Calculated properties

With PBEsol ΔSCF on r²SCAN+rVV10 geometries, we obtain for a surface In atom (bonded to 5 O; 1.5 Å below the adsorbate-free surface's top heavy atom) beside the adsorbed product of the step O-Sn(NMe2)3* + H2O → O-Sn(NMe2)2(OH)* + HNMe2 (earlier: Sn(NMe2)4 binds at O-H and loses NMe2 as HNMe2) on hydroxyl-terminated bixbyite In2O3(111) with 3.4 bridging OH groups per square nanometer (at a coverage of 0.56/nm²) (remark: its lab check passed, but had no case like this; the product may have lower forms) an In 3d5/2 relative binding energy (substrate line set to zero) of 0.42 eV.